DFT results

1. cubic Ag (metallic silver) (Fm3̄m), Cl adatom on the (111) surface, non-reconstructed (332) vicinal, 13.2 Å terraces separated by close-packed type-B steps with triangular microfacets, Cl at the step in 2-fold coordination with edge Ag, Cl–Cl spacing 8.6 Å along the step: GGA-PBEsol (remark: not checked against measurements) ΔE vs. lowest-energy terrace site -0.16 eV
2. unsupported 5-cation-layer (111) slab cleaved from ferroelectric o-HfO₂ (Pca21), polar direction [001], N substituting for lattice O (positive face) and adsorbed H⁺ (negative face), each at 1 per 45 Å² cell: r²SCAN+rVV10 (remark: not checked against measurements) out-of-plane distance between metal-ion layers 1 and 2, numbered from the positively poled face 2.898 Å, out-of-plane distance between metal-ion layers 2 and 3, numbered from the positively poled face 2.946 Å, out-of-plane distance between metal-ion layers 3 and 4, numbered from the positively poled face 2.942 Å, out-of-plane distance between metal-ion layers 4 and 5, numbered from the positively poled face 2.926 Å
3. InGaZnO₄ in a low-density amorphous state at 5.53 g/cm³, O atom (neighbours Zn at 1.98 Å (which has 4 O), Zn at 2.02 Å (4 O), In at 2.17 Å (5 O), In at 2.18 Å (6 O); 2.42 Å from the defect) at interstitial H (charge 0; as H on metal; nearest metals Zn at 1.8 Å, Zn at 1.8 Å, Zn at 3.4 Å, Zn at 3.4 Å and Ga at 3.5 Å): LAK on r²SCAN geometries (remark: a learned potential made the glass; this form is never the stable one in HSE06) integrated s spin density within the atom's PAW sphere 0.005 electrons, p spin population ρp inside the atom's PAW sphere 0.078 electrons
4. bare W(110) slab, reaction Hf(NEtMe)4 → Hf(NEtMe)3* + NEtMe* (Hf(NEtMe)4 = tetrakis(ethylmethylamido)hafnium), 1.13 nm² surface unit cell: r²SCAN+rVV10 (remark: this method missed its lab check on barriers; crowded by its periodic images) transition-state energy relative to the adsorbed state 0.57 eV, apparent barrier (transition state vs. separated reactants) -3.27 eV
5. the gas-phase reaction ZnMe(OtBu) → ZnMe + OtBu: a collision-limit estimate on r²SCAN-D4//PBE0-D3(BJ) (remark: not checked against measurements) maximum possible log10 k∞ at 200 °C, k∞ in s⁻¹ -21.2, maximum possible log10 k∞ at 300 °C, k∞ in s⁻¹ -14.3, maximum possible log10 k∞ at 400 °C, k∞ in s⁻¹ -9.4
6. amorphous SiO2 with one OH group to six Si (modelled as Si36O75H6), reaction Si-OH + HF → Si-F + H2O of one molecule with one Si-OH bond, at one 1.62 Å bond picked for a low transition state, with the attacked Si bonded to 4 O, and the leaving O to 1 H and 1 Si at an angle of 122° to the bond: transition-state theory on r²SCAN+rVV10 (remark: not checked against measurements; the glass is a bond-switching model; the highest of 2 saddles; no tunnelling or back reaction) log10 of the pre-exponential factor in s⁻¹ at 25 °C, including the zero-point contribution 12.1, log10(k/s⁻¹) at 400 °C, with the molecule already next to the bond 5.2, log10 of the pre-exponential factor in s⁻¹ at 400 °C, including the zero-point contribution 12.0, log10(k/s⁻¹) at 900 °C, with the molecule already next to the bond 8.0, log10 of the pre-exponential factor in s⁻¹ at 900 °C, including the zero-point contribution 11.9
7. dissociation of adsorbed CNH₂ into adsorbed CNH and H on the Al/Co-terminated CoAl(110) surface: rev-vdW-DF2 (remark: this method missed its lab check) transition-state energy relative to the adsorbed reactant 1.42 eV
8. Sr-doped polar orthorhombic ZrO₂ (Pca2₁) with Sr on 3.12% of cation sites and charge-compensating vacancies on 1.56% of O sites, uniform cation-plane-crossing switching path through Pbcm (oxygen crosses), (001) film, ε_biax = -3%, one quasirandom Zr₃₁SrO₆₃ cell: r²SCAN (remark: not checked against measurements) activation barrier for ferroelectric switching 105.9 meV per formula unit, energy difference between the reversed and initial states at fixed dopant positions -0.1 meV per formula unit, half of the polarisation reversal 2P_s along the c-axis 62.4 μC/cm2